First-principles data

Calculations on an adatom of O on free-standing monolayer WSe2 (2H) under 2% biaxial compression with r2SCAN+rVV10 (remark: the same atoms are lower as another defect; such values missed their lab check) yield a trap level E_t − E_v (0/1-) of 2.05 eV, a trap depth E_c − E_t (0/1-) of -0.28 eV and an ε(0/-1) vs. vacuum of -3.22 eV. Calculations on a double S vacancy on adjacent sites of the same plane in free-standing monolayer 1T-ZrS₂ with dielectric-dependent range-separated hybrid r2SCAN (remark: a shallow level, mostly set by the cell's size; depends on the cell's size; such values missed their lab check) yield a trap level E_t − E_v (1+/0) of 2.20 eV, a trap depth E_c − E_t (1+/0) of 0.66 eV and an ε(+1/0) vs. vacuum of -5.31 eV. With HISS, we obtain for a complex of the hydrogen interstitial and the vacancy (Hᵢ–V_Si) in diamond cubic Si (total spin moment of 0 μB in the +1 charge state and 1 μB in the 0 charge state) (remark: this method missed its lab check) a trap level E_t − E_v (1+/0) of 0.31 eV and a trap depth E_c − E_t (1+/0) of 1.12 eV. Calculations on B substitutional at the Se site of freestanding single-layer InSe with r2SCAN+rVV10+SOC (remark: such values missed their lab check) yield a trap level E_t − E_v (2+/1+) of -0.61 eV, a trap depth E_c − E_t (2+/1+) of 2.65 eV, an ε(+2/+1) vs. vacuum of -6.85 eV, a trap level E_t − E_v (1+/0) of 0.44 eV, a trap depth E_c − E_t (1+/0) of 1.61 eV and an ε(+1/0) vs. vacuum of -5.80 eV. With r2SCAN+rVV10+SOC, we obtain for Se substitutional at the Ga site of freestanding single-layer GaSe (remark: such values missed their lab check) a trap level E_t − E_v (1-/2-) of 2.54 eV, a trap depth E_c − E_t (1-/2-) of 0.03 eV and an ε(-1/-2) vs. vacuum of -3.52 eV. With rev-vdW-DF2, we obtain for Re substituting for Mo in free-standing monolayer 2H-MoTe₂ (remark: such values missed their lab check) a trap level E_t − E_v (1+/0) of 0.69 eV, a trap depth E_c − E_t (1+/0) of 0.41 eV, an ε(+1/0) vs. vacuum of -4.39 eV, a trap level E_t − E_v (0/1-) of 1.32 eV, a trap depth E_c − E_t (0/1-) of -0.21 eV and an ε(0/-1) vs. vacuum of -3.76 eV. With HSE06, we obtain for a complex of an oxygen monovacancy and a carbon dopant on an oxygen site (VO–CO) in monoclinic HfO₂ (#14) (lowest formation energy configuration for each q) (remark: its two charges lie on unlike sites or axes; not checked against measurements) a trap level E_t − E_v (1-/2-) of 4.83 eV, a dε(-1/-2)/dP, referenced to the VBM of 8 meV/GPa and a ∂(E_CBM − ε(-1/-2))/∂P of -8 meV/GPa. Calculations on H on P's site in zinc-blende BP (F-43m) with r2SCAN with HSE06 band edges yield a trap level E_t − E_v (1+/0) of 0.70 eV, a trap depth E_c − E_t (1+/0) of 1.26 eV, a trap level E_t − E_v (0/1-) of 1.41 eV and a trap depth E_c − E_t (0/1-) of 0.55 eV. Calculations on the O-site N dopant in low-density a-InGaZnO₄ (5.53 g/cc) (where the host O had bonds of 1.83, 1.98, 2.16 and 2.49 Å to Ga, Zn, In and Zn, respectively) with r2SCAN (remark: a learned potential made the glass; not checked against measurements, and a related check on crystals missed; one site in one model) yield a trap level E_t − E_v (1+/1-) of 0.47 eV. Calculations on substrate-free 1L 2H-MoSe₂ with one Mo adatom with dielectric-dependent range-separated hybrid r2SCAN (remark: the defect holds the carrier little better than the perfect sheet does; the same atoms are lower as another defect; a charge is only barely stable; such values missed their lab check) yield a trap level E_t − E_v (1-/2-) of 2.39 eV, a trap depth E_c − E_t (1-/2-) of 0.04 eV and an ε(-1/-2) vs. vacuum of -3.59 eV. Calculations on a carbon divacancy (VC–VC) in 4H-SiC (kk configuration on C sites, total magnetic moment 0 μ_B for q = 0 and 1 μ_B for q = -1) with HISS (remark: this method missed its lab check) yield a trap level E_t − E_v (0/1-) of 2.73 eV and a trap depth E_c − E_t (0/1-) of 0.95 eV. With DD-RSH-CAM, we obtain for a nitrogen dopant on a fluorine site (NF) in rhombohedral YOF (remark: the host's gap may be too wide) a trap level E_t − E_v (1-/2-) of 4.59 eV and a trap depth E_c − E_t (1-/2-) of 3.93 eV. With dielectric-dependent range-separated hybrid r2SCAN, we obtain for O on B's site beside a vacancy of N in free-standing monolayer h-BN (remark: the same atoms are lower as another defect; such values missed their lab check) a trap level E_t − E_v (1+/0) of 1.26 eV, an ε(+1/0) vs. vacuum of -6.59 eV, a trap level E_t − E_v (0/1-) of 6.24 eV and an ε(0/-1) vs. vacuum of -1.61 eV. Calculations on the molybdenum interstitial (Moᵢ) in orthorhombic Ta₃N₅ (#63) with G₀W₀@r2SCAN + r2SCAN relaxation energies (remark: a lower state may be missing; less sure for a partly filled d or f shell; an unsure finite-size correction; a charge may not be stable; not converged with the cell's size; not checked against measurements) yield a trap level E_t − E_v (6+/5+) of 0.59 eV. Calculations on a complex of the hydrogen interstitial and a phosphorus dopant on a silicon site (Hᵢ–P_Si) in beta-Si₃N₄ (total spin moment of 1 μB in the +1 charge state and 0 μB in the 0 charge state) with DD-r2SCAN (remark: it has rearranged away from the named sites; one charge is never the lowest (negative U)) yield a trap level E_t − E_v (1+/0) of 1.89 eV and a trap depth E_c − E_t (1+/0) of 5.06 eV. With r2SCAN, we obtain for the oxygen interstitial (Oᵢ) in wurtzite GaN (lowest formation energy configuration for each q) (remark: the same atoms are lower as another defect; not checked against measurements) a trap level E_t − E_v (1+/0) of 0.61 eV, a dε(+1/0)/dP, referenced to the VBM of -12 meV/GPa and a ∂(E_CBM − ε(+1/0))/∂P of 48 meV/GPa. With HSE06 + a hydrogenic model with r2SCAN's band mass, we obtain for B on Cd's site in zinc-blende CdS (F-43m) (remark: this method missed its lab check) a trap level E_t − E_v (1+/0) of 2.08 eV and a trap depth E_c − E_t (1+/0) of 0.03 eV. Calculations on a lithium dopant on a zinc site (LiZn) in zinc-blende ZnTe with DD-RSH-CAM + a hydrogenic model with r2SCAN's band mass (remark: spin-orbit coupling matters here, and is left out; this method missed its lab check) yield a trap level E_t − E_v (0/1-) of 0.07 eV and a trap depth E_c − E_t (0/1-) of 2.73 eV. Experimentally, ZnTe (F-43m) has a defect level above the valence band of 58 meV (for Li, acceptor, cation site) and a defect level above the valence band of 60.5 meV, or 0.0605 eV (for Li, acceptor). Calculations on interstitial Ta in HfZrO4 (Cmmm) with DD-RSH-CAM (remark: a lower state may be missing; spin-orbit coupling matters here, and is left out; less sure for a partly filled d or f shell; an unsure finite-size correction; a charge may not be stable; this method missed its lab check) yield a trap level E_t − E_v (5+/4+) of 4.05 eV and a trap depth E_c − E_t (5+/4+) of 2.40 eV. With HSE06 + a hydrogenic model with r2SCAN's band mass, we obtain for a zinc dopant on an arsenic site (ZnAs) in monoclinic As₂Se₃ (#12) (4i Wyckoff site, 6 Se neighbours, mean distance 2.68 Å) (remark: this method missed its lab check) a trap level E_t − E_v (0/1-) of 0.00 eV and a trap depth E_c − E_t (0/1-) of 1.02 eV. With dielectric-dependent range-separated hybrid r2SCAN, we obtain for OH_S substitutional complex in monolayer 1T-HfS₂ without substrate (remark: depends on the cell's size; such values missed their lab check) a trap level E_t − E_v (0/1-) of 2.31 eV, a trap depth E_c − E_t (0/1-) of 0.74 eV and an ε(0/-1) vs. vacuum of -5.18 eV. Calculations on the copper interstitial (Cuᵢ) in tetragonal ZrSiO₄ (#141) with DD-RSH-CAM (remark: a lower state may be missing; the carriers may be the host's own; less sure for a partly filled d or f shell; this method missed its lab check) yield a trap level E_t − E_v (3+/2+) of 0.80 eV, a trap depth E_c − E_t (3+/2+) of 7.18 eV, a trap level E_t − E_v (2+/1+) of 4.09 eV, a trap depth E_c − E_t (2+/1+) of 3.89 eV, a trap level E_t − E_v (1+/0) of 6.66 eV and a trap depth E_c − E_t (1+/0) of 1.32 eV. Calculations on H on S's site in free-standing monolayer 1T-SnS2 with rev-vdW-DF2 (remark: such values missed their lab check) yield a trap level E_t − E_v (1+/0) of 1.09 eV, a trap depth E_c − E_t (1+/0) of 0.39 eV, an ε(+1/0) vs. vacuum of -5.85 eV, a trap level E_t − E_v (0/1-) of 1.58 eV, a trap depth E_c − E_t (0/1-) of -0.10 eV and an ε(0/-1) vs. vacuum of -5.36 eV. Calculations on 1T-PtSe₂ (monolayer, free-standing), defect: Bi adatom with HSE06 (remark: such values missed their lab check) yield a trap level E_t − E_v (1+/0) of 0.51 eV, a trap depth E_c − E_t (1+/0) of 1.47 eV, an ε(+1/0) vs. vacuum of -5.62 eV, a trap level E_t − E_v (0/1-) of 1.20 eV, a trap depth E_c − E_t (0/1-) of 0.78 eV and an ε(0/-1) vs. vacuum of -4.94 eV. With DD-PBE0 on r2SCAN geometries, we obtain for interstitial Cu in amorphous HfAl₂O₅ (averaged over the lowest-energy site in each cell) (remark: not checked against measurements; a learned potential made the glass) a trap level E_t − E_v (2+/1+) of 2.99 eV. With HSE06, we obtain for interstitial N in alpha-quartz SiO2 (P3221) (net spin 0 μB at charge -1 and 1 μB at charge -2, in a metastable form at charge -1) (remark: one charge is never the lowest (negative U)) a trap level E_t − E_v (1-/2-) of 6.30 eV and a trap depth E_c − E_t (1-/2-) of 1.52 eV. With r2SCAN, we obtain for a vacancy of O in monoclinic ZrO2 (P21/c) (on the O site with 3 Zr neighbours at a mean 2.09 Å, net spin 0 μB at charge +2 and 1 μB at charge +1) (remark: this method missed its lab check) a trap level E_t − E_v (2+/1+) of 2.86 eV and a trap depth E_c − E_t (2+/1+) of 1.29 eV. Calculations on interstitial Ta in zinc-blende AlP (F-43m) with HSE06 (remark: a lower state may be missing; spin-orbit coupling matters here, and is left out; less sure for a partly filled d or f shell; this method missed its lab check) yield a trap level E_t − E_v (2+/1+) of 1.31 eV, a trap depth E_c − E_t (2+/1+) of 0.97 eV, a trap level E_t − E_v (1+/0) of 1.82 eV and a trap depth E_c − E_t (1+/0) of 0.46 eV. Calculations on V_Mo with a neighbouring H adatom in free-standing 1L 2H-MoS₂ with HSE06 (remark: such values missed their lab check) yield a trap level E_t − E_v (1-/2-) of 2.31 eV, a trap depth E_c − E_t (1-/2-) of -0.09 eV and an ε(-1/-2) vs. vacuum of -4.07 eV. With HSE06, we obtain for a ruthenium dopant on a niobium site (RuNb) in B-Nb₂O₅ (remark: less sure for a partly filled d or f shell; a charge may not be stable; the host's gap is unsure) a trap level E_t − E_v (3+/2+) of 0.65 eV, a trap depth E_c − E_t (3+/2+) of 3.52 eV, a trap level E_t − E_v (2+/1+) of 0.85 eV and a trap depth E_c − E_t (2+/1+) of 3.32 eV. With DD-RSH-CAM, we obtain for the ruthenium interstitial (Ruᵢ) in t-Te (remark: an unsure finite-size correction; a lower state may be missing; spin-orbit coupling matters here, and is left out; less sure for a partly filled d or f shell; a charge may not be stable; this method missed its lab check) a trap level E_t − E_v (2+/1+) of 0.05 eV, a trap depth E_c − E_t (2+/1+) of 0.39 eV, a trap level E_t − E_v (1+/0) of 0.18 eV, a trap depth E_c − E_t (1+/0) of 0.26 eV, a trap level E_t − E_v (0/1-) of 0.41 eV and a trap depth E_c − E_t (0/1-) of 0.04 eV. Calculations on an adatom of Ti on free-standing monolayer 1T-PtS2 with HSE06 (remark: depends on the cell's size; the same atoms are lower as another defect; such values missed their lab check) yield a trap level E_t − E_v (0/1-) of 2.55 eV, a trap depth E_c − E_t (0/1-) of 0.13 eV and an ε(0/-1) vs. vacuum of -4.46 eV.